* reaction MoCp(CO)(NO)* → MoCp(NO)* + CO* on Mo(110): rev-vdW-DF2 length of the breaking Mo-C bond in the transition state 2.98 Å, abs(ν_imag) at the TS, rigid slab 49 1/cm, net charge on the adsorbate at the saddle point (Bader partitioning) -1.62 e, zero-point vibrational energy correction to the forward reaction barrier 0.00 eV